First-principles data

As measured, ZnMnF6 (R-3) has a saturation moment per atom of 0.359 μB (LiSbF6 type, 4.2 K, magnetization vs 1/H). Calculations on ZnMnF6 (R-3) with r2SCAN+U yield a net magnetic moment μ of 0.38 μ_B/atom.
Calculations on AlSiAs (No. 160) (temperature: 300) with Boltzmann equation in the hybrid HSE06 yield a direction-averaged lattice thermal conductivity κ_lat at room temperature from the HSE06 phonon BTE of 60.03 W m⁻¹ K⁻¹, a LTC in the most thermally resistive direction at room temperature from the phonon Boltzmann equation at the HSE06 level of 42.90 W m⁻¹ K⁻¹, a lattice thermal conductivity anisotropy ratio κ_max/κ_min at room temperature (BTE, HSE06) of 1.60, an average fractional linewidth Γ/ω at room temperature from the HSE06 phonon BTE of 0.32 % and a wave-like tunneling fraction of κL at room temperature from the Boltzmann transport equation with HSE06 of 0.10 %.
Calculations on MgNiP4O12 (No. 15) with r2SCAN+U yield a net magnetic moment μ of 0.00 μ_B/atom.
With HSE06 hybrid DFT, we obtain for CuScSe2 (C2/m) a computed electronic band gap of 1.54 eV.
With r2SCAN meta-GGA, we obtain for the (114) facet of Sc3Cu4Ge4 (No. 71) an E_vac − EF of 4.27 eV.
With Boltzmann equation in r2SCAN+U, we obtain for BiMnGaO5 (No. 55) a wave-like tunneling fraction of the lattice thermal conductivity at room temperature from the Boltzmann transport equation with r2SCAN+U of 15.05 % and a mean phonon Γ/ω (r2SCAN+U, 300 K) of 2.4 %.
With r2SCAN meta-GGA, we obtain for the (100) surface of Fe7InN2 (Fm-3m) a surface energy per unit area of 1.45 J m⁻².
With Boltzmann equation in r2SCAN+rVV10, we obtain for HgCd2Se2S (No. 36) a relative coherence contribution to the lattice thermal conductivity at room temperature (BTE, r2SCAN) of 11.23 %, a ratio of maximum to minimum directional lattice thermal conductivity at room temperature from the Boltzmann transport equation with the r2SCAN functional of 1.35, a smallest eigenvalue of the κL tensor at room temperature (r2SCAN-BTE) of 0.80 W m⁻¹ K⁻¹, a r2SCAN Boltzmann-equation mean phonon linewidth relative to frequency at room temperature of 3.63 % and a κl,avg (300 K, phonon BTE, r2SCAN) of 0.95 W m⁻¹ K⁻¹.
With r2SCAN+rVV10, we obtain for BaPd2Bi (No. 59) an intraband plasma frequency for a-axis polarisation of 4.68 eV, a Drude plasma frequency for E ∥ b of 3.30 eV, a ħω_p,c of 1.73 eV and a largest principal plasma frequency of 4.68 eV.
With r2SCAN+DMFT at 600 K with a fixed double counting, paramagnetic, with an assumed rate for phonons, we obtain for Lu2Co12P7 (No. 174) an electrical resistivity at 600 K from dynamical mean-field theory of 197 μΩ cm and a Seebeck coefficient S at T = 600 K from dynamical mean-field theory of -28.1 μV K⁻¹.
Calculations on the (01-1) surface of Sb2OSeS (C2/m) with r2SCAN+rVV10 yield a surface energy per unit area of 0.21 J m⁻².
With r2SCAN meta-GGA, we obtain for the (01-18) facet of Hf3NbC2N2 (No. 166) an E_vac − EF of 2.69 eV.
Calculations on Y2AlS (Cmcm) with r2SCAN meta-GGA yield a ΔHf of -1.38 eV atom⁻¹.
Calculations on Sc4Ga2O (No. 139) with Boltzmann equation in r2SCAN (remark: without scattering by electrons; metallic, and in good metals electrons carry most of the heat; the lattice part leaves out scattering by electrons, so may be too high) yield a ratio of maximum to minimum directional lattice thermal conductivity at room temperature from the Boltzmann transport equation with the r2SCAN functional of 2.92, a smallest eigenvalue of the κL tensor at room temperature (r2SCAN-BTE) of 2.87 W m⁻¹ K⁻¹ and a κl,avg (300 K, phonon BTE, r2SCAN) of 6.55 W m⁻¹ K⁻¹.
With r2SCAN meta-GGA, we obtain for Na2PdH2 (No. 139) a ΔHf of -0.32 eV atom⁻¹.
Calculations on nitrosyl fluoride (No. 19) with HSE06 hybrid DFT yield a computed electronic band gap of 4.89 eV.
Calculations on CaCu4Al8 (No. 139) with r2SCAN meta-GGA yield a majority-minus-minority spin polarisation of the current of 0.00 %, an ωp,min over all directions of 4.42 eV, a largest principal plasma frequency of 4.54 eV, a ρλ figure of merit of 19.4 10⁻¹⁶ Ω m², a (ρλ)_min (best transport axis) of 19.1 10⁻¹⁶ Ω m² and a ρ0λ along the worst transport axis of 20.2 10⁻¹⁶ Ω m².
Measurements on TeO3 (R-3c) find a density of 5.08 g/cm³ (288 to 298 K). With rev-vdW-DF2, we obtain for beta-tellurium(VI) oxide a ρ_calc of 6.21 g/cc and a formation energy ΔEcp relative to the most competing phases of -16 meV atom⁻¹.
With r2SCAN+rVV10, we obtain for InSn2I5 (No. 140) a net magnetic moment μ of 0.00 μ_B/atom.
Calculations on GdFeO3-type bismuth manganese trioxide with r2SCAN+rVV10 yield a bulk modulus of 175 GPa.
With r2SCAN meta-GGA, we obtain for the (001) surface of Rb2CdO2 (Pbcn) (remark: perhaps lowered by a distortion) a surface energy per unit area of 0.42 J m⁻².
With r2SCAN meta-GGA, we obtain for PtInGe (No. 64) a net magnetic moment μ of 0.00 μ_B/atom.
With r2SCAN meta-GGA, we obtain for Ir2HfSi (No. 62) a shear elastic modulus of 92 GPa and a modulus of elasticity of 246 GPa.
Calculations on ZnIn2SnP4 (No. 121) with Boltzmann equation in r2SCAN+rVV10 yield a ratio of maximum to minimum directional lattice thermal conductivity at room temperature from the Boltzmann transport equation with the r2SCAN functional of 1.00, a smallest eigenvalue of the κL tensor at room temperature (r2SCAN-BTE) of 39.70 W m⁻¹ K⁻¹, a mean phonon Γ/ω (r2SCAN+vdW, 300 K) of 0.3 % and a κl,avg (300 K, phonon BTE, r2SCAN) of 39.73 W m⁻¹ K⁻¹.